Simulation summary

crystal	space group	system	method	result
MgNaAs	P4/nmm	ε = -1.5% along [100], all other strain components zero	DFT (PBEsol)	lowest q = 0 optical phonon frequency ν_opt (minus sign if imaginary) 90.78 cm-1
Ge2SSe	P4/mmm	-	rev-vdW-DF2	lowest q = 0 optical phonon frequency ν_opt (minus sign if imaginary) -126.3 cm-1
MnSr2TeO6	C2/m	-	PET-OMat-S (machine-learned potential)	lowest q = 0 optical phonon frequency ν_opt (minus sign if imaginary) 66.09 cm-1
B2 CuPd	Pm-3m	+1% biaxial strain in the (001) plane	MEAM (force field)	lowest q = 0 optical phonon frequency ν_opt (minus sign if imaginary) 170.9 cm-1
CuH	P63mc	+2% biaxial strain in the (10-10) plane, other dimensions held	DFT (PBE)	lowest q = 0 optical phonon frequency ν_opt (minus sign if imaginary) 87.67 cm-1
Ge7Si	Pmm2	-	GFN1-xTB (tight binding)	lowest q = 0 optical phonon frequency ν_opt (minus sign if imaginary) 60.26 cm-1
MoWS4	P-6m2	-1% uniaxial deformation along [1-100]	PBE+D3(BJ)	lowest q = 0 optical phonon frequency ν_opt (minus sign if imaginary) 33.05 cm-1; average electronic part of the relative permittivity 12.14; mean long-wavelength refractive index 3.485
Zr2LaKO6	I-42m	-	SevenNet-l3i5 (machine-learned potential)	lowest q = 0 optical phonon frequency ν_opt (minus sign if imaginary) -104.0 cm-1
LaAu2	P6/mmm	-	AM05	lowest q = 0 optical phonon frequency ν_opt (minus sign if imaginary) 57.77 cm-1
SnCdAs2	I-42d	fixed CdGeAs2 cell	PET-OMat-S (machine-learned potential)	lowest q = 0 optical phonon frequency ν_opt (minus sign if imaginary) 14.31 cm-1
ScSbSeTe2	Cm	-	PET-OMat-S (machine-learned potential)	lowest q = 0 optical phonon frequency ν_opt (minus sign if imaginary) 40.87 cm-1
ZrHf2Mg	Pmm2	-	SevenNet-0 (machine-learned potential)	lowest q = 0 optical phonon frequency ν_opt (minus sign if imaginary) 21.23 cm-1